Simulation summary

## Mg6PbO8 [Fm-3m]
TASK results
electron effective mass m*: 0.48 m_0

## Ag2ZnSiS2Se2 [Fmm2]
SCAN results
electron effective mass m*: 0.17 m_0

## Li4IClBr2 [I-4]
vdW-DF-cx results
electron effective mass m*: 0.43 m_0

## I2BrF [C2/m]
LDA results
electron effective mass m*: 0.66 m_0